First-principles data

- amorphous SiO2 terminated with free OH groups at 1.4 per nm², etch step (*O)SiF3 + HF(g) + NH3(g) → *OH + NH3(g) + SiF4(g) (HF breaking the last Si-O back bond, with NH3 as the proton's relay; once the site has reacted with 2 HF), surface Si with pre-reaction bonds to F of 1.56, 1.57 and 1.58 Å and to O of 1.59 Å, of which the 1.59 Å one breaks, lateral cell area 1.45 nm²: rev-vdW-DF2//r²SCAN+rVV10 (remark: not checked against measurements; one patch of a glass that a learned potential made; one site of one small amorphous model; the surface is metastable, as it has a lower form) co-adsorption energy of both molecules before reaction (negative if bound) -1.24 eV, reaction energy (from the separated reactants to the separated products) -0.06 eV, reaction energy (from the separated reactants to the separated products, at the best site found) -0.15 eV, reaction energy (from the separated reactants to the adsorbed products, before desorption) -1.15 eV, desorption energy of both gaseous products 1.09 eV
- amorphous Si3N4 with 4.3 F and 4.3 NH per nm², etch step (*N)2(*NH)SiF + HF(g) + H2O(g) → (*N)2SiF2···*NH2 + H2O(g) (HF adding across the Si-N back bond (to *NH), with H2O as the proton's relay), at the Si that starts bonded to F at 1.59, N at 1.69, N at 1.80 and N at 1.84 Å, 1.16 nm² cell: HSE06-D3(BJ)//r²SCAN+rVV10 (remark: not checked against measurements; one patch of a glass that a learned potential made; one site of one small amorphous model; the surface is metastable, as it has a lower form) co-adsorption energy of both molecules before reaction (negative if bound) -1.27 eV